r²SCAN predicts that HfZrGeO6 [P3m1] has a computed min. direct gap of 2.762 eV.